DFT results

Compound  System  Theory  ΔS(298 K, 1 bar) relative to separated reactants [J/(mol K)]  Σq_Hirshfeld (atoms of reactant 1) [e]
product complex of the gas-phase reaction Ti(N(CH3)2)4 + Si(NH2)4 → Ti(N(CH3)2)3(NH2) + Si(NH2)3(N(CH3)2)  singlet; second reactant: a molecular model of an amino group; surface modeled: silicon nitride  ωB97X-D3(BJ)  -167.6  0.08